First-principles data

La2Cu2SnSi in P-6m2, no. 187 was studied in DFT-HSE06, where its calculated band gap equals 0.00 eV.

Within DFT-r2SCAN, CrWN2 in Amm2, no. 38 is found to have a mean Bader basin volume (Cr) of 10.0 Å³, a mean Bader basin volume (W) of 10.7 Å³ and a mean Bader basin volume (N) of 10.0 Å³.

Cs3VO3S in P21/m, no. 11 was studied in r2SCAN+rVV10, where its distance to the next valence band equals 0.00 eV.

Within DFT-r2SCAN, HfPdSi in P21/m is found to have a mean Bader basin volume (Hf) of 13.6 Å³, a mean Bader basin volume (Pd) of 18.1 Å³ and a mean Bader basin volume (Si) of 16.4 Å³.

Within DFT-r2SCAN, CeHg3 in P63/mmc, no. 194 is found to have a sizes of spin moments (with spin-orbit coupling, Ce) of 1.04 μB.

K2AgCeCl8 in P-1, no. 2 was studied in r2SCAN+rVV10, where its magnetic moment equals 0.00 μB per atom.

Within DFT-r2SCAN, Mn3IrGe in P213 is found to have an electrons per atom (filled shells, Mn 3d) of 5.6, a band centre from the Fermi level (filled shells, Mn 3d) of -3.29 eV, an electrons per atom (filled shells, Ir 5d) of 8.2, a band centre from the Fermi level (filled shells, Ir 5d) of -3.60 eV, an electrons per atom (filled shells, Ge 4s) of 1.5 and a band centre from the Fermi level (filled shells, Ge 4s) of -10.17 eV.

Within r2SCAN+U, Mg3Fe3(PO4)4 in P1, no. 1 is found to have a volume of 12.5 Å³ per atom.